Simulation summary

Formula; Functional; Remark; Energy change upon incorporation by exchange with a surface atom [eV]
Ta adatom on Fe(100); RPBE; -; -0.811
In adatom on Al(110); r2SCAN+rVV10; -; 0.258
a single Nb adatom on Ag(100); r2SCAN+rVV10; -; -0.933
Fe adatom on Mo(211); r2SCAN+rVV10; the slab's magnetism may be an artefact; 0.728
single Mo atom adsorbed on Cu(111) with 1/4 of the top-layer Cu atoms replaced by Mo; DFT-PBEsol; "functionals disagree on its spin; the added element's arrangement is assumed"; -1.601
a single Ta adatom on Rh(100); r2SCAN+rVV10; "the adatom is metastable, as it's lower once it enters or rearranges the surface; the program warned about an electronic state"; -0.721
isolated Ru adatom on Ta(110) with 25% Ge in the top layer; r2SCAN+rVV10; "the clean slab's structure differs between functionals; the added element's arrangement is assumed"; -0.694
Pd adatom on Au(100); r2SCAN+rVV10; -; -0.276
Bi adatom on Pd(100); DFT-PBEsol; -; 0.793
Nb adatom on Zr(0001); DFT-PBEsol; -; -1.037